Q: What does HSE06 give for KYBe2F8 [R32]?
A: The calculated direct band gap is 8.91 eV, the ρ is 2.76 g/cc and the signed distance to the hull of all other phases (positive above) is 53 meV per atom.